PET-OMat-S (machine-learned potential) gives Y3Ru2Au in P4/mmm (remark: without LO-TO splitting) a top zone-centre optical mode of 199 cm⁻¹.
HSE06+D3(BJ) gives C6H2F4O2 in P21/c ((010) plane strained biaxially by +3%) (remark: without LO-TO splitting) a top zone-centre optical mode of 3552 cm⁻¹.
GGA-PBEsol predicts that Cd6SSeTe4 in Cm (remark: without LO-TO splitting) has a top zone-centre optical mode of 289 cm⁻¹.
MACE-MPA-0 (machine-learned potential) gives InPbI3 in Cmcm (remark: without LO-TO splitting) a top zone-centre optical mode of 102 cm⁻¹.
MACE-MPA-0 (machine-learned potential) predicts that SrYMg4Ir2 in Amm2 (remark: without LO-TO splitting) has a top zone-centre optical mode of 277 cm⁻¹.
EAM (force field) predicts that Pt4Al in I4/m (remark: without LO-TO splitting) has a top zone-centre optical mode of 274 cm⁻¹.
rVV10 predicts that TiZrTaSe6 in P3m1 (remark: without LO-TO splitting) has a top zone-centre optical mode of 278 cm⁻¹.
GGA-PBEsol predicts that UPd2Al3 in P6/mmm (remark: not the ground state; without LO-TO splitting) has a top zone-centre optical mode of 474 cm⁻¹.
PET-OMat-S (machine-learned potential) predicts that MnZrO3 in R3c (remark: without LO-TO splitting) has a top zone-centre optical mode of 710 cm⁻¹.
SevenNet-0 (machine-learned potential) gives Zr3IrCoNiAl3 in P-6 (remark: without LO-TO splitting) a top zone-centre optical mode of 278 cm⁻¹.
PET-OMat-S (machine-learned potential) predicts that TaRu2Al2Ge in I4/mmm (remark: without LO-TO splitting) has a top zone-centre optical mode of 369 cm⁻¹.
SevenNet-0 (machine-learned potential) predicts that Cr2CoGe in F-43m (remark: without LO-TO splitting) has a top zone-centre optical mode of 217 cm⁻¹.
GGA-PBEsol gives Sc4PdPt2Ga in R-3m (remark: without LO-TO splitting) a top zone-centre optical mode of 243 cm⁻¹.
SevenNet-0 (machine-learned potential) gives Ni2CoPb in F-43m (remark: without LO-TO splitting) a top zone-centre optical mode of 168 cm⁻¹.
HSE03 gives La6C2SnSb in Fm-3m (remark: without LO-TO splitting) a top zone-centre optical mode of 366 cm⁻¹.
PET-OMat-S (machine-learned potential) predicts that In3GaAsSb3 in R3m (remark: without LO-TO splitting) has a top zone-centre optical mode of 196 cm⁻¹.